First-principles data

r²SCAN ΔSCF on r²SCAN+rVV10 geometries gives a surface O atom (bonded to 3 Hf, and to W of the adsorbate; 1.1 Å below the adsorbate-free surface's top heavy atom) beside the adsorbed product of the step O-H* + WF6 → O-WF5* + HF on hydroxylated monoclinic HfO2(-111), with 2.3 terminal OH and 2.3 bridging OH per nm² (coverage 0.76 per nm²) (remark: its lab check passed, but had no case like this; the product may have lower forms) an O 1s core ionization energy (relative to the vacuum level of the surface with no adsorbate, calibrated using one experimental peak) of 536.13 eV, a ΔEB(O 1s) relative to the substrate line of 0.93 eV, an O 1s initial-state shift vs. the substrate line of 0.75 eV and a core-hole screening contribution to the O 1s BE shift relative to the substrate signal of 0.18 eV.
r²SCAN ΔSCF on r²SCAN+rVV10 geometries gives an O atom (in C3H9AlNO; bonded to C and Al; accepting an H bond from O) of the adsorbed product of the step O-AlMe(OiPr)* + NH3 → O-Al(NH2)(OiPr)* + CH4 (earlier: AlMe2(OiPr) monomer binds at O-H and loses Me as CH4) on low-cristobalite SiO2 (101) facet terminated by single silanols at 4.9/nm² (at a coverage of 0.61/nm²) (remark: its lab check passed, but had no case like this; the product may have lower forms) an O 1s core ionization energy (relative to the vacuum level of the surface with no adsorbate, calibrated using one experimental peak) of 536.91 eV, a ΔEB(O 1s) relative to the substrate line of -1.06 eV, an O 1s initial-state shift vs. the substrate line of -0.87 eV and a core-hole screening contribution to the O 1s BE shift relative to the substrate signal of -0.19 eV.
r²SCAN ΔSCF on r²SCAN+rVV10 geometries predicts that an O atom (in CO; bonded to C) of reacted CO (inserted into a surface Si-Si bond) on Si(100)-(2×1) with two F atoms per dimer, one at each end (at a coverage of 0.85/nm²) (remark: other products may be lower; less sure, as electrons probably drifted into a level that the hole pulls down) has an O 1s core ionization energy (relative to the vacuum level of the surface with no adsorbate, calibrated using one experimental peak) of 536.98 eV.
PBEsol ΔSCF on r²SCAN+rVV10 geometries gives a surface O atom (bonded to 2 Al, and to Si of the adsorbate; 0.4 Å above the adsorbate-free surface's top heavy atom) beside reacted SiMe3F (split into C2H6FSi (on Al and O) and CH3 (on Al)) on clean α-Al2O3(0001) (at a coverage of 0.73/nm²) (remark: its lab check passed, but had no case like this; other products may be lower) an O 1s core ionization energy (relative to the vacuum level of the surface with no adsorbate, calibrated using one experimental peak) of 536.91 eV and a ΔEB(O 1s) relative to the substrate line of 1.44 eV.
r²SCAN ΔSCF on r²SCAN+rVV10 geometries predicts that an O atom (bonded to 2 Si of the surface) of reacted N2O (split into N2 (with no bond to the surface) and O (on Si)) on Si0.5Ge0.5(100)-(2×1), with one H on each dimer atom (coverage 0.82 per nm²) (remark: one random arrangement of the alloy; other products may be lower) has an O 1s core ionization energy (relative to the vacuum level of the surface with no adsorbate, calibrated using one experimental peak) of 535.86 eV.
PBEsol ΔSCF on r²SCAN+rVV10 geometries predicts that an O atom (bonded to H and O; donating an H bond to O) of intact adsorbed H2O2 on clean a-InGaZnO4 slab (at a coverage of 0.86/nm²) (remark: its lab check passed, but had no case like this; one small patch, and a learned potential made the glass; at best metastable, as a reacted form is lower; less sure, as electrons probably drifted into a level that the hole pulls down) has an O 1s core ionization energy (relative to the vacuum level of the surface with no adsorbate, calibrated using one experimental peak) of 538.57 eV and a ΔEB(O 1s) relative to the substrate line of 2.48 eV.
PBEsol ΔSCF on r²SCAN+rVV10 geometries gives an O atom (bonded to C, and to Ru of the surface; one of 3 alike) of intact adsorbed dicobalt hexacarbonyl tert-butylacetylene on pristine RuAl(110) (at a coverage of 1.00/nm²) (remark: its lab check passed, but had no case like this; at best metastable, as a reacted form is lower) a BE(O 1s) relative to the Fermi edge with single-line experimental calibration of 531.04 eV.